When the (11-20) surface plane of Sc3C (R-3m) (film 8.2 angstroms in thickness) is calculated with DFT (PBEsol), the electronic density of states near the Fermi level (within about 0.2 eV) is 1.248 states/eV per atom.
We ran DFT (r2SCAN) on the (101) surface plane of AuNiBaP (P4/nmm) (film 11.0 angstroms in thickness) and found that its E_vac − EF is 2.91 eV.
We ran DFT (r2SCAN) on the (110) surface plane of NiMoTiHf (P4mm) (film 9.0 angstroms in thickness) and found that its surface energy is 2.20 J/m².
When Mg4NiO5 (C2/m) is calculated with DFT (r2SCAN), the unit-cell parameter a is 9.830 Å, the b-axis lattice constant is 2.971 Å, the cell parameter along the c axis is 7.259 Å, the calculated density is 4.244 g cm⁻³, the mean nearest-neighbor separation is 2.086 Å and the β (conventional cell) is 119.4 deg.